Simulation summary

Ir3NiSi4 (R3)
functional: MACE-MPA-0 (machine-learned potential)
formation enthalpy: -0.6 eV per atom

Al2 Ga1 In1 N6 Sc2 (C2)
functional: LDA
remark: doubtful: it includes the strain energy of another functional's geometry
formation enthalpy: -1.3 eV per atom